Simulation summary

r2SCAN meta-GGA predicts that an O atom (bonded to 2 Ga and 1 Zn; 2.50 Å from the defect) at an O vacancy (charge +2; the missing O was bonded to 2 Ga and 1 Zn; nearest metals Zn at 2.8 Å, Ga at 2.9 Å, Ga at 3.0 Å, Zn at 3.0 Å and Ga at 3.3 Å) in gallium zinc oxide (amorphous, 1 Ga per 2 Zn) (remark: not checked against measurements; a learned potential made the glass; includes a lasting rearrangement of the glass; without the cell's charged background, about 0.2 eV higher per unit of positive charge; with the core hole its sign may differ) has an initial-state O 1s binding-energy shift (relative to its element's mean in the defect-free film) of -0.34 eV and an initial-state O 1s binding-energy shift (relative to the same atom without the defect) of 0.29 eV.
r2SCAN meta-GGA gives an O atom (bonded to 1 In and 2 Ga; 3.41 Å from the defect) at interstitial H (charge -1; as H on metal; nearest metals In at 1.7 Å, In at 2.3 Å, Ga at 3.0 Å, In at 3.1 Å and Ga at 3.1 Å) in indium gallium oxide (amorphous, 1 In per 2 Ga) (remark: not checked against measurements; a learned potential made the glass; usually not the lowest form at this charge; without the cell's charged background, about 0.2 eV higher per unit of positive charge; with the core hole its sign may differ) an initial-state O 1s binding-energy shift (relative to its element's mean in the defect-free film) of 0.09 eV and an initial-state O 1s binding-energy shift (relative to the same atom without the defect) of 0.06 eV.
r2SCAN meta-GGA gives an O atom (bonded to 1 In and 2 Ga; 3.72 Å from the defect) at an O vacancy holding one H (charge +1; as H on metal; the missing O was bonded to 1 In and 3 Ga; nearest metals Ga at 1.9 Å, Ga at 2.1 Å, Ga at 2.5 Å, In at 2.5 Å and Ga at 3.2 Å) in amorphous In-Ga-Zn oxide (In:Ga:Zn = 1:4:1) (remark: not checked against measurements; a learned potential made the glass; without the cell's charged background, about 0.2 eV higher per unit of positive charge; with the core hole its sign may differ) an initial-state O 1s binding-energy shift (relative to its element's mean in the defect-free film) of -0.27 eV and an initial-state O 1s binding-energy shift (relative to the same atom without the defect) of 0.27 eV.
r2SCAN meta-GGA predicts that an O atom (bonded to 1 In, 1 Ga and 1 Zn; 3.22 Å from the defect) at an O vacancy (charge 0; the missing O was bonded to 1 Ga and 2 Zn; nearest metals Zn at 1.3 Å, Ga at 1.6 Å, Ga at 2.8 Å, Zn at 2.9 Å and Zn at 3.4 Å) in amorphous In-Ga-Zn-O (In:Ga:Zn = 1:3:6) (remark: not checked against measurements; a learned potential made the glass; with the core hole its sign may differ) has an initial-state O 1s binding-energy shift (relative to its element's mean in the defect-free film) of 0.04 eV and an initial-state O 1s binding-energy shift (relative to the same atom without the defect) of -0.21 eV.